We ran MS-PBEl on BaBiAsB2O7 [R3, no. 146] (remark: doubtful: the cell and its end members may not have kept one structure) and found that its energy of mixing from BaAs2B2O7 and BaBi2B2O7 in the R32 structure is -0.797 meV/atom.